First-principles data

Formula; Case; Method; Remark; Result
Y-doped wurtzite AlN with Y on 33.3% of cation sites; (0001) film, ε_xx = ε_yy = +2%, single SQS cell (Al₃₂Y₁₆N₄₈); r2SCAN; not checked against measurements; "static dielectric constant in the c-plane, strain-clamped 10.83; static dielectric constant along c at fixed strain 14.86"
amorphous mixed oxide of indium, gallium and zinc in the atomic proportions 10:1:1; "In atom (with a share of the trapped electrons; neighbours O at 2.16, 2.22, 2.31 and 2.41 Å; nearest metal In at 3.19 Å; 1.85 Å from the defect) at an O vacancy (charge 0; the missing O was bonded to 3 In; nearest metals In at 1.9 Å, In at 2.0 Å, In at 2.3 Å, In at 3.5 Å and In at 3.8 Å)"; r2SCAN ΔSCF; "not checked against measurements; a learned potential made the glass; it may ionize in a larger cell"; ΔE_B(In 3d) with respect to the pristine-film In average -0.36 eV